* intermetallic RuCuAl₂ (space group No. 123): GGA-PBEsol D(E) averaged from about 0.4 eV below to about 0.4 eV above EF 0.301 states/eV per atom
* calcium cadmium zinc bromide CaCdZn₂Br₈ (space group No. 2): PBE+D3(BJ) atomic volume 27.7 Å³/atom
* NbSiAs, (100)-oriented film, ca. 10 Å thick, outermost arsenic exchanged for nitrogen: GGA-PBE E_vac − EF 4.48 eV
* tantalum niobium carbide TaNbC₂ (space group No. 51), neutral Nb-on-Ta antisite defect (Nb_Ta), 32-atom cell, μi = μi(pure element): GGA-PBEsol defect formation energy 0.10 eV